Calculated properties

formula & space group & system & functional & remark & result \\
\hline
trigonal Ti$_{2}$SiMoC$_{4}$ & P3m1 & gallium dopant on a silicon site ($\mathrm{Ga_{Si}}$) (site 1 of 2), site fraction 1/6 & r2SCAN & - & a-axis length 3.256 Å; unit-cell edge length c 21.63 Å; avg. dopant–NN distance (4 neighbors) 2.102 Å; change in cell volume per atom 0.760 % \\
tetragonal TaFe$_{2}$Al & P4/mmm & neutral aluminum vacancy defect ($\mathrm{v_{Al}}$), 32-atom cell, μ$_{i}$ = μ$_{i}$(pure element) & HSE06 & doubtful: it includes the strain energy of another functional's geometry & E$_{form}$ 6.19 eV \\
tetragonal Mn$_{2}$Pt$_{9}$Sn & P4/mmm & neutral platinum vacancy defect ($\mathrm{v_{Pt}}$) (site 2 of 4), periodic cell with 24 atoms & r2SCAN & - & DOS within ~0.4 eV of E$_{F}$ 0.645 states/eV per atom; spin polarization ratio near the Fermi energy 17.35 %; net spin magnetization integrated over the cell 17.48 μB; largest on-site spin moment 4.207 μB \\
tetragonal BaCaPt & P4/nmm & (101) surface plane, 12.2 Å slab & r2SCAN & - & vacuum work function 2.93 eV \\
Au4In5Sn3 & I-42m & - & MS-B86bl & doubtful: it includes the strain energy of another functional's geometry & E$_{form}$ -0.27 eV atom⁻¹ \\
rhombohedral Na$_{4}$BaAs$_{2}$ & R$\bar{3}$m & (10$\bar{1}$1) surface plane, 12.8 Å slab & HSE06 & - & nearest-neighbor distance averaged over all atoms 2.947 Å; vertical distance between the film's topmost and bottommost nuclei 11.60 Å; smallest interatomic separation 2.820 Å \\
tetragonal In$_{2}$GaAsSb$_{2}$ & I$\bar{4}$m2 & (100) surface plane, 8.8 Å slab & HISS+SOC & - & calculated direct gap E$_{g}$,dir 1.302 eV \\
cubic Nb$_{15}$Rh & Pm$\bar{3}$m & - & r2SCAN & - & DOS within ~0.4 eV of E$_{F}$ 1.121 states/eV per atom \\
rhombohedral RaWF$_{6}$ & R$\bar{3}$m & (11$\bar{2}$0) surface plane, 7.6 Å slab & HSE06 & - & calculated direct gap E$_{g}$,dir 1.568 eV \\
triclinic Li$_{4}$SnSiS$_{6}$ & P1 & - & r2SCAN & - & calculated energy gap 2.89 eV \\
tetragonal Sr$_{2}$Ag$_{2}$NiO$_{2}$Se$_{2}$ & I4/mmm & neutral silver vacancy defect ($\mathrm{v_{Ag}}$), periodic cell with 36 atoms & PBEsol & - & avg. 1NN radial relaxation around the defect (+ outward, − inward) -0.111 Å; largest displacement magnitude among host-lattice atoms 0.194 Å \\
monoclinic ScAgP$_{2}$O$_{7}$ & C2 & - & LDA & - & calculated widest band gap in the vicinity of the Fermi level 2.914 eV; calculated energy gap between occupied and unoccupied states 2.914 eV \\
monoclinic Sn$_{4}$Hg$_{2}$S$_{3}$Te$_{3}$ & Pm & - & evGW0@r2SCAN & - & lowest photon energy hν with α ≥ 10 μm⁻¹ 1.456 eV; optical reflectivity at a wavelength of 589 nm 50.96 %; index of refraction n for 589 nm light 4.299; Im(ñ) at 589 nm 2.643; index of refraction n for 193 nm light 1.308; Im(ñ) at 193 nm 1.761 \\
Rb2AgCrCl6 & Fm-3m & neutral Ag-on-Cr antisite, 40-atom cell & r2SCAN & - & largest on-site spin moment 2.843 μB \\
rhombohedral triiron tetraselenide & R$\bar{3}$ & phosphorus dopant on a selenium site ($\mathrm{P_{Se}}$) (4-fold site), site fraction 1/16 & HISS & - & net spin magnetization integrated over the cell 31 μB; largest on-site spin moment 3.033 μB \\
rhombohedral Al$_{2}$PAs & R$\bar{3}$m & (11$\bar{2}$0) surface plane, 7.2 Å slab & r2SCAN & - & conduction band minimum below the vacuum level 4.78 eV \\
tetragonal Rb$_{2}$MgCl$_{2}$Br$_{2}$ & I4/mmm & (100) surface plane, 7.5 Å slab & HSEsol & - & conduction band minimum below the vacuum level 1.73 eV \\
cubic Ti$_{5}$V$_{3}$Cr$_{16}$ & P$\bar{4}$3m & - & MACE-MPA-0 (machine-learned potential) & - & polycrystalline shear modulus in the Voigt-Reuss-Hill approximation 57.94 GPa; Young's modulus (Voigt–Reuss–Hill average) 157.4 GPa; maximum zone-centre vibrational frequency of the computational cell 334.8 cm^-1; formation energy referenced to the Fd$\bar{3}$m phases of TiCr$_{2}$ and VCr$_{2}$ -12.95 meV/atom; ν (Hill average) 0.358; longitudinal sound velocity v$_{l}$ (polycrystalline) 6.394 km s⁻¹ \\
monoclinic AgNCO & P2$_{1}$/m & tantalum dopant on a silver site ($\mathrm{Ta_{Ag}}$), site fraction 1/8 & rVV10 & - & net spin magnetization integrated over the cell 2 μB; largest on-site spin moment 0.603 μB \\
KBiSTe & R3m & (11-20) surface, 6.4 Å film & SG4 & - & conduction band minimum below the vacuum level 3.13 eV \\
La6As3TeSe2 & P-1 & Cl substituting for Se, 1 in 6 & LDA & - & DOS within ~0.4 eV of E$_{F}$ 0.395 states/eV per atom \\
orthorhombic Cs$_{2}$Pt$_{2}$NiSe$_{4}$ & Fmmm & (110) surface plane, 5.7 Å slab & HLE16 & - & conduction band minimum below the vacuum level 4.23 eV \\
HfZrAs2S2 & C2 & neutral H interstitial, 30-atom cell & r2SCAN+D3(BJ)-ATM & - & DOS within ~0.4 eV of E$_{F}$ 0.126 states/eV per atom \\
Pt2CuAl & Pmmm & - & HSEsol & - & Θ$_{D}$ (elastic) 335.9 K \\